DFT results

crystal & space group & theory & high-frequency edge of the phonon DOS [cm-1] & mean phonon frequency [cm-1] & θ_D (from mean phonon frequency) [K] & largest gap in the phonon spectrum [cm-1] & zero-point energy (ZPE) [meV atom⁻¹] & gravimetric heat capacity at constant volume (298 K) [kJ/(kg K)] \\
\hline
Rb2PoSe4 & C2/m & r²SCAN+rVV10 & 255 & 101 & 194 & 93 & 18.8 & 0.245 \\
Ti8ON4 & P-4m2 & r²SCAN & 658 & 357 & 685 & 89 & 66.4 & 0.548 \\